Computed values

silver gold oxide (Ag3AuO2) (R-3m)
functional: r2SCAN meta-GGA
volume per atom: 17.8 A^3/atom

Ba3Rh (P-31m)
functional: anisotropic Eliashberg theory in r2SCAN
anisotropic Eliashberg Tc with the r2SCAN functional (incl. SOC correction, if any): 0.0 K